Computed values

1. BaAl<sub>2</sub> in P6/mmm: r²SCAN formation enthalpy -0.26 eV per atom